Simulation summary

## KIrAsO6 (P312), 193Ir Mössbauer spectrum
DFT-r2SCAN results
electric quadrupole splitting at the iridium nucleus: 1.05 mm/s
iridium electric field gradient (V_zz): 6.81 ×10²¹ V/m²
Ir-site field-gradient asymmetry parameter: 0.12

## La3NiIr2Zn3 (P-62m), recoil-free γ-ray resonance absorption by iridium-193
DFT-r2SCAN results
electric quadrupole splitting at the iridium nucleus: 2.80 mm/s
iridium electric field gradient (V_zz): 18.2 ×10²¹ V/m²
Ir-site field-gradient asymmetry parameter: 0.00

## LaAuSn2 (Immm), recoil-free γ-ray resonance absorption by gold-197
DFT-r2SCAN results
electric quadrupole splitting at the gold nucleus: 0.59 mm/s
gold electric field gradient (V_zz): 5.50 ×10²¹ V/m²
Au-site field-gradient asymmetry parameter: 0.15

## Sc3IrGa3 (C2/m), recoil-free γ-ray resonance absorption by iridium-193
DFT-r2SCAN results
electric quadrupole splitting at the iridium nucleus: -3.19 mm/s
iridium electric field gradient (V_zz): -19.9 ×10²¹ V/m²
Ir-site field-gradient asymmetry parameter: 0.52

## Pt3AuZn2 (P4/mmm), recoil-free γ-ray resonance absorption by gold-197
DFT-r2SCAN results
electric quadrupole splitting at the gold nucleus: -0.23 mm/s
gold electric field gradient (V_zz): -2.19 ×10²¹ V/m²
Au-site field-gradient asymmetry parameter: 0.00

## AuU(PO4)2 (C2/m), recoil-free γ-ray resonance absorption by gold-197
DFT-r2SCAN results
electric quadrupole splitting at the gold nucleus: -3.52 mm/s
gold electric field gradient (V_zz): -32.9 ×10²¹ V/m²
Au-site field-gradient asymmetry parameter: 0.22

## TiV2AuN (P4/mmm), 197Au Mössbauer spectrum
DFT-r2SCAN results
electric quadrupole splitting at the gold nucleus: 0.18 mm/s
gold electric field gradient (V_zz): 1.73 ×10²¹ V/m²
Au-site field-gradient asymmetry parameter: 0.22

## Sr3IrZn2 (Pnma), 193Ir Mössbauer spectrum
DFT-r2SCAN results
electric quadrupole splitting at the iridium nucleus: 1.87 mm/s
iridium electric field gradient (V_zz): 12.0 ×10²¹ V/m²
Ir-site field-gradient asymmetry parameter: 0.23

## AgAuBr4 (C2/c), 197Au Mössbauer spectrum
r2SCAN+rVV10 results
electric quadrupole splitting at the gold nucleus: -0.07 mm/s
gold electric field gradient (V_zz): -0.59 ×10²¹ V/m²
Au-site field-gradient asymmetry parameter: 0.84

## YHfTiIr2 (I-4m2), recoil-free γ-ray resonance absorption by iridium-193
DFT-r2SCAN results
electric quadrupole splitting at the iridium nucleus: -2.65 mm/s
iridium electric field gradient (V_zz): -17.1 ×10²¹ V/m²
Ir-site field-gradient asymmetry parameter: 0.19

## LiHfAu (P4/nmm), recoil-free γ-ray resonance absorption by gold-197
DFT-r2SCAN results
electric quadrupole splitting at the gold nucleus: -1.57 mm/s
gold electric field gradient (V_zz): -14.8 ×10²¹ V/m²
Au-site field-gradient asymmetry parameter: 0.00

## Sc2CuAu (P4/mmm), recoil-free γ-ray resonance absorption by gold-197
DFT-r2SCAN results
electric quadrupole splitting at the gold nucleus: 0.91 mm/s
gold electric field gradient (V_zz): 8.56 ×10²¹ V/m²
Au-site field-gradient asymmetry parameter: 0.00

## YAu4 (I4/m), recoil-free γ-ray resonance absorption by gold-197
DFT-r2SCAN results
electric quadrupole splitting at the gold nucleus: -0.91 mm/s
gold electric field gradient (V_zz): -8.18 ×10²¹ V/m²
Au-site field-gradient asymmetry parameter: 0.53

## Sc4CuAu2Zn (R-3m), recoil-free γ-ray resonance absorption by gold-197
DFT-r2SCAN results
electric quadrupole splitting at the gold nucleus: 0.03 mm/s
gold electric field gradient (V_zz): 0.32 ×10²¹ V/m²
Au-site field-gradient asymmetry parameter: 0.00

## Cs2IrOCl5 (Cmcm), recoil-free γ-ray resonance absorption by iridium-193
r2SCAN+rVV10 results
electric quadrupole splitting at the iridium nucleus: 0.24 mm/s
iridium electric field gradient (V_zz): 1.51 ×10²¹ V/m²
Ir-site field-gradient asymmetry parameter: 0.47

## Sc5Rh4Ir (P4/mmm), recoil-free γ-ray resonance absorption by iridium-193
DFT-r2SCAN results
electric quadrupole splitting at the iridium nucleus: -0.23 mm/s
iridium electric field gradient (V_zz): -1.52 ×10²¹ V/m²
Ir-site field-gradient asymmetry parameter: 0.00